Computed values

With DFT-r2SCAN, we obtain for MnAg2Au (Pmm2) an orbital-resolved DOS at E$_{F}$ for Mn 3d (eV⁻¹ per Mn atom) of 0.35, an orbital-resolved DOS at E$_{F}$ for Ag 4d (eV⁻¹ per Ag atom) of 0.040 and an orbital-resolved DOS at E$_{F}$ for Au 5d (eV⁻¹ per Au atom) of 0.064.
With DFT-r2SCAN, we obtain for hexagonal Zr$_{4}$C$_{3}$Sb (P6$_{3}$/mmc) an orbital-resolved DOS at E$_{F}$ for Zr 4d (eV⁻¹ per Zr atom) of 0.28, an orbital-resolved DOS at E$_{F}$ for C 2p (eV⁻¹ per C atom) of 0.071, an orbital-resolved DOS at E$_{F}$ for Sb 5s (eV⁻¹ per Sb atom) of 0.015 and an orbital-resolved DOS at E$_{F}$ for Sb 5p (eV⁻¹ per Sb atom) of 0.47.
With DFT-r2SCAN, we obtain for rhombohedral Pt$_{2}$AgB (R$\bar{3}$m) an orbital-resolved DOS at E$_{F}$ for Pt 5d (eV⁻¹ per Pt atom) of 0.19, an orbital-resolved DOS at E$_{F}$ for Ag 4d (eV⁻¹ per Ag atom) of 0.040 and an orbital-resolved DOS at E$_{F}$ for B 2p (eV⁻¹ per B atom) of 0.26.
Calculations on Ru5Ir3 (Cmmm) with DFT-r2SCAN yield an orbital-resolved DOS at E$_{F}$ for Ru 4d (eV⁻¹ per Ru atom) of 0.93 and an orbital-resolved DOS at E$_{F}$ for Ir 5d (eV⁻¹ per Ir atom) of 0.60.
Calculations on LaNi5Sn2 (Immm) with DFT-r2SCAN yield an orbital-resolved DOS at E$_{F}$ for La 5d (eV⁻¹ per La atom) of 0.51, an orbital-resolved DOS at E$_{F}$ for La 4f (eV⁻¹ per La atom) of 0.084, an orbital-resolved DOS at E$_{F}$ for Ni 3d (eV⁻¹ per Ni atom) of 0.90, an orbital-resolved DOS at E$_{F}$ for Sn 5s (eV⁻¹ per Sn atom) of 0.053 and an orbital-resolved DOS at E$_{F}$ for Sn 5p (eV⁻¹ per Sn atom) of 0.48.
Calculations on orthorhombic Ti$_{3}$V (Cmcm) with DFT-r2SCAN yield an orbital-resolved DOS at E$_{F}$ for Ti 3d (eV⁻¹ per Ti atom) of 0.83 and an orbital-resolved DOS at E$_{F}$ for V 3d (eV⁻¹ per V atom) of 0.37.
With DFT-r2SCAN, we obtain for D023 hafnium trialuminide an orbital-resolved DOS at E$_{F}$ for Hf 5d (eV⁻¹ per Hf atom) of 0.56 and an orbital-resolved DOS at E$_{F}$ for Al 3p (eV⁻¹ per Al atom) of 0.11.
Calculations on monoclinic La$_{8}$Ru$_{3}$Rh$_{2}$ (C2/m) with DFT-r2SCAN yield an orbital-resolved DOS at E$_{F}$ for La 5d (eV⁻¹ per La atom) of 0.32, an orbital-resolved DOS at E$_{F}$ for La 4f (eV⁻¹ per La atom) of 0.029, an orbital-resolved DOS at E$_{F}$ for Ru 4d (eV⁻¹ per Ru atom) of 0.14 and an orbital-resolved DOS at E$_{F}$ for Rh 4d (eV⁻¹ per Rh atom) of 0.073.
With DFT-r2SCAN, we obtain for tetragonal Ti$_{5}$S$_{4}$ (I4/m) an orbital-resolved DOS at E$_{F}$ for Ti 3d (eV⁻¹ per Ti atom) of 1.29 and an orbital-resolved DOS at E$_{F}$ for S 3p (eV⁻¹ per S atom) of 0.12.
Calculations on orthorhombic Fe$_{2}$NiPt$_{3}$ (Cmmm) with DFT-r2SCAN yield an orbital-resolved DOS at E$_{F}$ for Fe 3d (eV⁻¹ per Fe atom) of 1.11, an orbital-resolved DOS at E$_{F}$ for Ni 3d (eV⁻¹ per Ni atom) of 0.67 and an orbital-resolved DOS at E$_{F}$ for Pt 5d (eV⁻¹ per Pt atom) of 0.30.
With DFT-r2SCAN, we obtain for FeNi12Zn3 (P4/mmm) an orbital-resolved DOS at E$_{F}$ for Fe 3d (eV⁻¹ per Fe atom) of 0.38, an orbital-resolved DOS at E$_{F}$ for Ni 3d (eV⁻¹ per Ni atom) of 0.64 and an orbital-resolved DOS at E$_{F}$ for Zn 3d (eV⁻¹ per Zn atom) of 0.027.
Calculations on tetragonal La$_{2}$Cu$_{4}$Sn$_{3}$Ge (P$\bar{4}$m2) with DFT-r2SCAN yield an orbital-resolved DOS at E$_{F}$ for La 5d (eV⁻¹ per La atom) of 0.50, an orbital-resolved DOS at E$_{F}$ for La 4f (eV⁻¹ per La atom) of 0.095, an orbital-resolved DOS at E$_{F}$ for Cu 3d (eV⁻¹ per Cu atom) of 0.12, an orbital-resolved DOS at E$_{F}$ for Sn 5s (eV⁻¹ per Sn atom) of 0.032, an orbital-resolved DOS at E$_{F}$ for Sn 5p (eV⁻¹ per Sn atom) of 0.39 and an orbital-resolved DOS at E$_{F}$ for Ge 4s (eV⁻¹ per Ge atom) of 0.062.